DFT results

r2SCAN on r2SCAN+rVV10 geometries gives a surface Al atom (bonded to 3 O, and to N of the adsorbate; 0.4 Å above the adsorbate-free surface's top heavy atom) beside intact adsorbed trisilylamine on bare α-Al2O3(0001) (coverage 0.73 per nm²) (remark: at best metastable, as a reacted form is lower) a ground-state Bader charge of Al of 2.46 e and a Bader charge on Al in the core-hole state, including the charge of the hole of 2.92 e. r2SCAN on r2SCAN+rVV10 geometries gives an Al atom (in C4H10AlO; bonded to O and C, and to 2 F of the surface) of reacted AlMe2(OiPr) (split into C4H10AlFO (with F from the slab, on F) and CH3 (on Si)) on β-Si3N4(0001) with 6.0 F and 6.0 NH per nm² (coverage 0.67 × 10¹⁴ cm⁻²) (remark: other products may be lower) a ground-state Bader charge of Al of 2.42 e, a Bader charge on Al in the core-hole state, including the charge of the hole of 2.77 e and an increase in the adsorbate's Bader electron population with the core hole (an overestimate of the charge transfer) of 0.18. r2SCAN on r2SCAN+rVV10 geometries gives a surface Al atom (bonded to 3 N, and to O of the adsorbate; 0.1 Å above the adsorbate-free surface's top heavy atom) beside reacted iPrOH (split into C3H7O (on Al) and H (on N)) on bare (101̄0) face of AlN (coverage 1.08 × 10¹⁴ cm⁻²) (remark: other products may be lower) a ground-state Bader charge of Al of 2.43 e and a Bader charge on Al in the core-hole state, including the charge of the hole of 2.78 e. DFT-r2SCAN predicts that a Sn-for-Zn substitution complexed with an Al-for-Zn substitution in zinc monoxide (ZnO) (charge +1, atom: Al with 4 O at 1.76 to 1.80 Å, part of the defect) has a ground-state Bader charge of Al of 2.47 e. r2SCAN on r2SCAN+rVV10 geometries gives an Al atom (bonded to O and 2 C, and to 2 Ir of the surface) of intact adsorbed AlMe2(OiPr) on pristine Ir(111) (coverage 0.98 × 10¹⁴ cm⁻²) (remark: partly dissociated, with a bond stretched by over 18%) a ground-state Bader charge of Al of 2.28 e, a Bader charge on Al in the core-hole state, including the charge of the hole of 1.97 e and an increase in the adsorbate's Bader electron population with the core hole (an overestimate of the charge transfer) of 1.12. r2SCAN on r2SCAN+rVV10 geometries gives a surface Al atom (bonded to 6 Ni and 2 Al, and to O of the adsorbate; 0.2 Å above the adsorbate-free surface's top heavy atom) beside intact adsorbed EtCOOH on bare (110) face of NiAl (coverage 1.08 × 10¹⁴ cm⁻²) a ground-state Bader charge of Al of 1.79 e and a Bader charge on Al in the core-hole state, including the charge of the hole of 0.41 e. r2SCAN on r2SCAN+rVV10 geometries predicts that an Al atom (bonded to 3 C) of gaseous tris(tert-butyl)aluminium (Al(tBu)3) (isolated molecule) has a ground-state Bader charge of Al of 2.18 e and a Bader charge on Al in the core-hole state, including the charge of the hole of 2.05 e. DFT-r2SCAN gives Al interstitial in a-Al₂SiO₅ (charge state 0, averaged over cells) (remark: a learned potential made the glass) a Bader charge of aluminum (Al) at the saddle point of the diffusion hop of 1.79 e, a total magnetic moment at the transition state of migration of 1 μB, a closest-atom distance from Al in the transition-state configuration for migration of 1.81 Å and a strain energy of the amorphous host at the migration saddle point of 7.37 eV. DFT-r2SCAN gives Al interstitial in a-Pd₈₀Si₂₀ (relaxation started from the biggest holes in the network, averaged over sites) (remark: a learned potential made the glass) a QB(Al), relaxed site of 2.02 e, a Bader atomic volume of Al in the relaxed resting position of 5.5 Å3, a magnetic moment of Al at its equilibrium site of 0.0 μB and a shortest Al–X distance (X = any atom), relaxed geometry of 2.41 Å. DFT-r2SCAN gives an interstitial Al atom in porous organosilicate glass (SiCOH) with two methyls per three Si atoms (charge state +1, averaged over cells) (remark: the glass is a bond-switching model) a Bader charge of aluminum (Al) at the saddle point of the diffusion hop of 1.78 e, a total magnetic moment at the transition state of migration of 0 μB, a closest-atom distance from Al in the transition-state configuration for migration of 1.57 Å and a strain energy of the amorphous host at the migration saddle point of 4.34 eV. DFT-r2SCAN gives an Al-for-vanadium substitution in divanadium nitride (V₂N) (P3̄1m) a q_Bader(Al) of 1.69 e, a local magnetic moment on Al of 0.0 μB, a relaxation volume of 0.7 Å3 and a closest Al-N contact of 2.01 Å. DFT-r2SCAN gives Al on W's site in amorphous Ta40W35Si25 (mean over sites) (remark: a learned potential made the glass) a net atomic charge of Al from Bader analysis of 1.27 e, an atomic volume of Al from Bader analysis of 8.6 Å3, a magnetic moment of Al of 0.0 μB and a shortest Al–X distance (X = any atom) of 2.49 Å.